Simulation summary

| crystal | space group | system | theory | result | observed |
|---|---|---|---|---|---|
| Ti10Zn8InGa | I4/mmm, tetragonal | - | r2SCAN meta-GGA | mass density 6.323 g/cc; average nearest-neighbor distance 2.763 angstrom; unit-cell edge length a 3.986 angstrom; unit cell dimension c 39.21 angstrom; average distance from the In site to its 12 nearest neighbors 2.896 angstrom | - |
| Cr3Sn | Pm-3n, cubic | - | r2SCAN meta-GGA | mass density 8.501 g/cc; average nearest-neighbor distance 2.446 angstrom; unit-cell edge length a 4.752 angstrom; average distance from the Sn site to its 12 nearest neighbors 2.657 angstrom | - |
| LaAlPAs | Cm, monoclinic | - | r2SCAN meta-GGA | mass density 4.314 g/cc; average nearest-neighbor distance 2.490 angstrom; unit-cell edge length a 14.41 angstrom; lattice constant b 4.141 angstrom; unit cell dimension c 7.154 angstrom; lattice parameter β (conventional cell) 101.4 deg | - |
| La4Os4AlGa | C2, monoclinic | - | DFT (PBEsol) | mass density 10.77 g/cc; average nearest-neighbor distance 2.709 angstrom; unit-cell edge length a 9.828 angstrom; lattice constant b 5.745 angstrom; unit cell dimension c 8.011 angstrom; lattice parameter β (conventional cell) 105.5 deg | - |
| Pt4ZrSTe9 | Cm, monoclinic | - | r²SCAN+rVV10 | mass density 8.811 g/cc; average nearest-neighbor distance 2.647 angstrom; unit-cell edge length a 23.37 angstrom; lattice constant b 3.953 angstrom; unit cell dimension c 8.900 angstrom; lattice parameter β (conventional cell) 109.8 deg | - |
| Mn4Fe2InGa | Pmmm, orthorhombic | - | DFT (PBEsol) | mass density 8.549 g/cc; average nearest-neighbor distance 2.502 angstrom; unit-cell edge length a 3.428 angstrom; lattice constant b 3.877 angstrom; unit cell dimension c 7.543 angstrom; average distance from the In site to its 12 nearest neighbors 2.663 angstrom | - |
| SnSSe | C2/m, monoclinic | - | r²SCAN+D3(BJ) | mass density 5.159 g/cc; average nearest-neighbor distance 2.614 angstrom; unit-cell edge length a 13.77 angstrom; lattice constant b 3.746 angstrom; unit cell dimension c 6.472 angstrom; lattice parameter β (conventional cell) 117.6 deg | - |
| Mo2CrRuN4 | P3m1, trigonal | P3m1 configuration, 4% heteroatomic pairs | r2SCAN meta-GGA | mass density 8.682 g/cc; average nearest-neighbor distance 2.073 angstrom; unit-cell edge length a 2.833 angstrom; unit cell dimension c 22.07 angstrom | - |
| AlMoN2 | P-3m1 | - | r2SCAN meta-GGA | mass density 6.821 g/cc; average nearest-neighbor distance 2.055 angstrom; unit-cell edge length a 2.833 angstrom; unit cell dimension c 5.286 angstrom; average distance from the Al site to its 6 nearest neighbors 2.004 angstrom | - |
| Mg4Mn3S6Se | R3m, rhombohedral | - | HSE06 hybrid DFT | mass density 2.729 g/cc; average nearest-neighbor distance 2.457 angstrom; unit-cell edge length a 4.036 angstrom; unit cell dimension c 69.04 angstrom; average distance from the Mn site to its 4 nearest neighbors 2.470 angstrom | - |
| LaNi2In | P6_3/mmc, hexagonal | - | r2SCAN meta-GGA | mass density 7.688 g/cc; average nearest-neighbor distance 2.649 angstrom; unit-cell edge length a 4.450 angstrom; unit cell dimension c 9.350 angstrom; shortest Ni nearest-neighbor distance 2.606 angstrom | - |
| SrCa2MoN4 | Pmn2_1, orthorhombic | - | HSE06 hybrid DFT | mass density 3.804 g/cc; average nearest-neighbor distance 2.031 angstrom; unit-cell edge length a 7.764 angstrom; lattice constant b 6.484 angstrom; unit cell dimension c 5.545 angstrom; average distance from the Mo site to its 4 nearest neighbors 1.861 angstrom | - |
| Ruddlesden-Popper Sr2TiO4 | I4/mmm, tetragonal | - | r2SCAN meta-GGA | mass density 4.985 g/cc; average nearest-neighbor distance 2.113 angstrom; unit-cell edge length a 3.894 angstrom; unit cell dimension c 12.61 angstrom; average distance from the Ti site to its 6 nearest neighbors 1.962 angstrom | density 4.7 g/cm³, a = 3.886, c = 12.597 Å (K2NiF4 type) |
| Pd12CoSn3 | P4/mmm, tetragonal | - | DFT (PBEsol) | mass density 11.54 g/cc; average nearest-neighbor distance 2.748 angstrom; unit-cell edge length a 3.942 angstrom; unit cell dimension c 15.67 angstrom; average distance from the Co site to its 12 nearest neighbors 2.718 angstrom | - |
| Y2FeC | Immm | spins alternating (110) planes | DFT (PBEsol) | mass density 5.030 g/cc; average nearest-neighbor distance 2.116 angstrom | - |
| LiZrRhSi | F-43m | - | DFT (PBEsol) | mass density 6.588 g/cc; average nearest-neighbor distance 2.657 angstrom; unit-cell edge length a 6.136 angstrom; average distance from the Rh site to its 8 nearest neighbors 2.657 angstrom | - |
| BaCdBiBr | P4/nmm | - | DFT (PBEsol) | mass density 7.145 g/cc; average nearest-neighbor distance 3.128 angstrom; unit-cell edge length a 4.940 angstrom; unit cell dimension c 10.26 angstrom; average distance from the Br site to its 4 nearest neighbors 3.206 angstrom | - |
| Sr2CoPd3Ge4 | P-4m2, tetragonal | - | DFT (PBEsol) | mass density 7.476 g/cc; average nearest-neighbor distance 2.648 angstrom; unit-cell edge length a 4.265 angstrom; unit cell dimension c 10.31 angstrom; mean radius of the first coordination shell around the germanium site 2.503 angstrom | - |
| VMnFe | P4/nmm, tetragonal | - | DFT (PBEsol) | mass density 7.924 g/cc; average nearest-neighbor distance 2.437 angstrom; unit-cell edge length a 2.836 angstrom; unit cell dimension c 8.425 angstrom; average distance from the Mn site to its 8 nearest neighbors 2.456 angstrom | - |
| B20 RuSi | - | +0.8% uniaxial strain parallel to [110] | HSE06 hybrid DFT | mass density 8.318 g/cc; average nearest-neighbor distance 2.364 angstrom; shortest center-to-vertex distance in the Si coordination polyhedron 2.359 angstrom; distance from Si to its farthest first-shell neighbor 2.937 angstrom; average Poisson strain -0.208 % | unstrained RuSi (FeSi type, P213): density 8.25 g/cm³ |
| Fr2AgCl6 | Fm-3m, cubic | - | r2SCAN meta-GGA | mass density 4.511 g/cc; average nearest-neighbor distance 2.712 angstrom; unit-cell edge length a 10.41 angstrom; mean radius of the first coordination shell around the chlorine site 2.434 angstrom | - |
| Sc3Si | Pm-3m | - | r2SCAN meta-GGA | mass density 3.393 g/cc; average nearest-neighbor distance 3.044 angstrom; unit-cell edge length a 4.305 angstrom; average distance from the Sc site to its 12 nearest neighbors 3.044 angstrom | - |
| B1 CaO | - | - | rev-vdW-DF2 | mass density 3.365 g/cc; average nearest-neighbor distance 2.401 angstrom; unit-cell edge length a 4.801 angstrom; average distance from the Ca site to its 3 nearest neighbors 2.401 angstrom | density 3.346 g/cm³ (rock salt, 298 K, X-ray density), a = 4.8 Å (sodium chloride structure, 298 K) |
| Cu8Ru | I4/mmm, tetragonal | - | r2SCAN meta-GGA | mass density 9.563 g/cc; average nearest-neighbor distance 2.520 angstrom; unit-cell edge length a 7.644 angstrom; unit cell dimension c 3.622 angstrom; average distance from the Ru site to its 12 nearest neighbors 2.572 angstrom | - |